Simulation summary

ScNiCuGa in F-43m
functional: DFT-r2SCAN
E_form: -0.46 eV per atom

trigonal WAlSi in #153
functional: DFT-r2SCAN
bulk elastic modulus: 206 GPa